| crystal | system | method | remark | result |
|---|---|---|---|---|
| acid-promoted hydrolysis of the Ge–N linkage in GeF$_{3}$-NHGe(OH)$_{3}$, a molecular model of surface-oxidised germanium nitride, by H$_{3}$O⁺ in the aqueous phase | associative attack at 1 molar etchant, with 3 more water molecules included explicitly | r2SCAN-D4/SMD//B3LYP-D4 | this method missed its lab check; probably too high, as the hydronium must stay beside the bond | Gibbs free energy of the reactant complex relative to the separated reactants at 25 °C 27.4 kJ mol⁻¹; Gibbs free energy at 25 °C of adduct intermediate Int1 referenced to the infinitely separated reactants 15.7 kJ mol⁻¹; ΔG(separated reactants → TS2) at 25 °C (H transfer) 8.4 kJ mol⁻¹; G(INT2, adduct) − G(separated reactants) at 25 °C -14.5 kJ mol⁻¹; free energy of adduct intermediate IM3 with respect to the isolated reactants at 25 °C -18.2 kJ mol⁻¹; ΔG (separated reactants → TS4, Ge–O bond forms, T = 25 °C) -10.9 kJ mol⁻¹ |
| aqueous cleavage of the Ge-Si bond of Ge(OH)-Si at a corner of a ten-atom cage cut from silicon and capped with H, as on a (111) face, with Si elsewhere (a cluster model of SiGe) by F⁻ | extra explicit H2O: 3, etchant: 1 mol/L, pathway: direct, no adduct | PBE0-D3(BJ)/SMD//B3LYP-D4 | this method missed its lab check | Gibbs free energy of the reactant complex relative to the separated reactants at 25 °C 23.4 kJ mol⁻¹; Gibbs energy of activation Δ‡G at 25 °C referenced to the separated reactants (Ge–F bond making, Ge–Si bond breaking, hydrogen transfer) 146.6 kJ mol⁻¹; Gibbs free energy change from the separated reactants to the product complex at 25 °C 60.8 kJ mol⁻¹ |
| the aqueous cleavage of the Si-H bond of SiH2(CH3)-H (a cluster model of hydrogen-rich SiC or SiCO) by HF2⁻ | 3 further explicit waters, etchant at 1 mol/L, associative path | DLPNO-CCSD(T)/CBS//B3LYP-D4 plus ωB97M-V/SMD solvation | this method missed its lab check | Gibbs free energy of the reactant complex relative to the separated reactants at 25 °C 30.4 kJ mol⁻¹; activation free energy from the separated reactants to the first transition state (Si–F bond formation) at 25 °C 87.7 kJ mol⁻¹; Gibbs free energy of the intermediate (adduct) relative to the separated reactants at 25 °C 80.8 kJ mol⁻¹; Gibbs free energy change from the separated reactants to the product complex at 25 °C -56.3 kJ mol⁻¹ |
| Si-N cleavage reaction in silicon nitride wet etching by aqueous H$_{2}$PO$_{4}$⁻ (model cluster Si(NH$_{2}$)(OH)$_{2}$-NH$_{2}$) | associative attack at 1 molar etchant, with 3 more water molecules included explicitly | LC-ωPBE-D3(BJ)/SMD//B3LYP-D4 | this method missed its lab check | Gibbs free energy of the reactant complex relative to the separated reactants at 25 °C 4.6 kJ mol⁻¹; activation free energy from the separated reactants to the first transition state (Si–O bond formation) at 25 °C 25.1 kJ mol⁻¹; Gibbs free energy at 25 °C of adduct intermediate Int1 referenced to the infinitely separated reactants 17.1 kJ mol⁻¹; ΔG(separated reactants → TS2) at 25 °C (H transfer) 21.2 kJ mol⁻¹; G(INT2, adduct) − G(separated reactants) at 25 °C -30.2 kJ mol⁻¹; free energy at 25 °C of the third activated complex (cleavage of the Si-N bond) with the separated reactants taken as zero -16.1 kJ mol⁻¹ |